the asymmetric Σ9[11̄0](552)/(1̄1̄2) tilt GB of an fcc Rh bicrystal was studied in r2SCAN (remark: not checked against measurements), where its work of separation to the crystal's plain, relaxed faces equals 3.87 J/m² and its work of cleaving the perfect crystal on the boundary's planes equals 5.18 J/m². Within r2SCAN, the Σ3 (110) twist grain boundary in rock-salt TaC (remark: not checked against measurements) is found to have a work of separation to the crystal's plain, relaxed faces of 4.07 J/m² and a work of cleaving the perfect crystal on the boundary's planes of 6.85 J/m². Within r2SCAN, the (10-14) twin boundary in WC-type TaN (remark: not checked against measurements; a lower structure may exist) is found to have a work of separation to the crystal's plain, relaxed faces of 5.30 J/m². the (21-33) twin boundary in hcp Zr was studied in r2SCAN (remark: not checked against measurements; r2SCAN puts another bulk phase lower; may depend on the cell's size), where its work of separation to the crystal's plain, relaxed faces equals 3.00 J/m². the Σ51 (1 1 10)[1-10] symmetric tilt grain boundary in bcc W was studied in r2SCAN (remark: not checked against measurements), where its work of separation to the crystal's plain, relaxed faces equals 6.14 J/m² and its work of cleaving the perfect crystal on the boundary's planes equals 8.44 J/m². the Σ99 (771)[1-10] symmetric tilt grain boundary in rock-salt TiN was studied in r2SCAN (remark: not checked against measurements; a lower structure may exist), where its work of separation to the crystal's plain, relaxed faces equals 4.15 J/m². Within r2SCAN, the Σ7 (21-30) twin boundary in WC-type MoP (remark: not checked against measurements) is found to have a work of separation to the crystal's plain, relaxed faces of 3.85 J/m² and a work of cleaving the perfect crystal on the boundary's planes of 5.02 J/m². Within r2SCAN, the Σ3 (221̄)/(001)[11̄0] asymmetric tilt GB in B1-ZrN (remark: not checked against measurements; a lower structure may exist) is found to have a work of separation to the crystal's plain, relaxed faces of 2.40 J/m².